- hexagonal FrScS₂ (P6₃/mmc, #194): DFT (r2SCAN) (remark: without LO-TO splitting) top zone-centre optical mode 356 1/cm
- tetragonal W₄Rh (I4/m, #87): PET-OMAD-S (machine-learned potential) (remark: without LO-TO splitting) top zone-centre optical mode 197 1/cm
- trigonal PtSeTe (P3̄m1, #164), uniaxial strain ∥ [11̄00]: -1.5%: r2SCAN+D3(BJ) (remark: without LO-TO splitting) top zone-centre optical mode 211 1/cm
- rhombohedral AgNa₂LaI₆ (R3, #146), in the unit cell of KNa₂LaI₆: DFT (PBEsol) (remark: without LO-TO splitting) top zone-centre optical mode 141 1/cm
- Mg6TiO8 (Fm-3m), +1.5% uniaxial strain along [001], other dimensions held: DFT (PBEsol) (remark: without LO-TO splitting) top zone-centre optical mode 645 1/cm
- trigonal ordered Sn₀.₅Ge₁.₅C (P3m1, #156), at a pressure of 5 GPa: hybrid DFT (HSE06) (remark: without LO-TO splitting) top zone-centre optical mode 706 1/cm
- tetragonal AgCu₂AsSe₄ (I4̄2m, #121), in the unit cell of AgCu₂AsS₄: MACE-MPA-0 (machine-learned potential) (remark: without LO-TO splitting) top zone-centre optical mode 297 1/cm
- trigonal ordered Sr₀.₅Ba₀.₅CuAs (P3̄m1, #164): DFT (PBEsol) (remark: without LO-TO splitting) top zone-centre optical mode 197 1/cm
- tetragonal IrPt₂Zn (P4/mmm, #123): PET-MAD-S 1.6 (machine-learned potential) (remark: without LO-TO splitting) top zone-centre optical mode 198 1/cm
- orthorhombic ordered In₀.₅Al₀.₅As₀.₂₅Sb₀.₇₅ (Pmm2, #25): DFT (PBEsol) (remark: without LO-TO splitting) top zone-centre optical mode 323 1/cm
- tetragonal B₇NP₆ (I4̄m2, #119), uniaxial strain ∥ [001]: -1.2%: DFT (r2SCAN) (remark: without LO-TO splitting) top zone-centre optical mode 885 1/cm
- Cu2HfP2 (P-3m1), at 8 GPa: DFT (PBEsol) (remark: without LO-TO splitting) top zone-centre optical mode 384 1/cm